{"formula": "Zn3Sn3Se5Te", "sg": "C2/m", "xc": "PBEsol", "heat of formation [eV/atom]": -0.33}
{"formula": "Ti8NiZn3", "sg": "P4/mmm", "xc": "PBEsol", "remark": "without LO-TO splitting", "highest Γ-point phonon frequency [cm^-1]": 306}
{"formula": "WAu8", "sg": "I4/mmm", "xc": "r2SCAN", "remark": "doubtful: it includes the strain energy of another functional's geometry", "heat of formation [eV/atom]": 0.28}
{"formula": "Rb3K2LiAs2", "sg": "R-3m", "case": "on the lattice of Rb3K2LiSb2", "xc": "TASK", "computed direct gap Eg,dir [eV]": 2.172}
{"formula": "LiNbRuSi", "sg": "F-43m", "xc": "r²SCANh", "computed Eg [eV]": 0.91}
{"formula": "Rb2InBiCl6", "sg": "Fm-3m", "xc": "r2SCAN", "lowest photon energy hν with α ≥ 10 μm⁻¹ [eV]": 2.122, "optical reflectivity at a wavelength of 589 nm [%]": 20.32, "refractive index at a wavelength of 589 nm": 2.547, "extinction coefficient at 589 nm": 0.451, "refractive index at a wavelength of 193 nm": 1.518, "extinction coefficient at 193 nm": 0.847}
{"formula": "Ba2HfO4", "sg": "I4/mmm", "xc": "HSE06+BSE", "589 nm refractive index with excitonic contributions included": 2.079}
{"formula": "NbRhCo4", "sg": "F-43m", "case": "spins parallel", "xc": "LDA", "net spin moment [Bohr magnetons per atom]": 0.94}
{"formula": "Rb3NbSeTe3", "sg": "R3m", "xc": "PBEsol", "remark": "doubtful", "εs": 9.2}
{"formula": "AlTaO4", "sg": "Cmc21", "xc": "DD-r²SCANH", "computed Eg [eV]": 5.68}
{"formula": "BaSrAu3Pb4As", "sg": "Pmm2", "case": "on the lattice of BaSrAu3Al4As", "xc": "HSE06", "computed Eg [eV]": 0.00}
{"formula": "LiNbO3-type LiTaO3", "case": "+1% uniaxial strain along [1-100]", "xc": "r2SCAN", "strain energy [meV atom⁻¹]": 0.586, "σ_uniaxial (tensile > 0) [GPa]": 2.090}
{"formula": "Re2S2TeSe", "sg": "Imm2", "xc": "r2SCAN", "computed Eg [eV]": 0.00}
{"formula": "Mo3Te4", "sg": "R-3", "xc": "LDA", "remark": "doubtful: it includes the strain energy of another functional's geometry", "heat of formation [eV/atom]": -0.18}
{"formula": "Co3Ni", "sg": "P-6m2", "case": "at 4 GPa", "xc": "PBEsol", "DOS within ~0.2 eV of EF [states/eV per atom]": 0.964, "Fermi velocity averaged over the Fermi surface [10⁵ m/s]": 3.021, "spin polarisation near the Fermi level [%]": -67.86, "largest on-site spin moment [μB]": 1.588, "orbital moment of the most magnetic element [μB]": 0.065}
{"formula": "AgNi3Cu2", "sg": "P-3m1", "case": "on the lattice of CoNi3Cu2", "xc": "PBEsol", "DOS within ~0.4 eV of EF [states/eV per atom]": 1.152, "spin polarisation near the Fermi level [%]": -16.06, "isotropic shear modulus μ (Hill approximation) [GPa]": 94.19, "Hill Young's modulus EH [GPa]": 254.4, "elastic stiffness coefficient c11 [GPa]": 457.7, "elastic stiffness coefficient c12 [GPa]": 214.8}